Computed values

Compound & Space group & Case & Method & Ir solution enthalpy at saturation [eV] & Relaxation volume of the Ir solute [Å3] \\
\hline
YHf$_{3}$N$_{4}$ & P6$_{3}$/mmc, No. 194 & dilute Ir solute & r2SCAN & 3.23 & -2.4 \\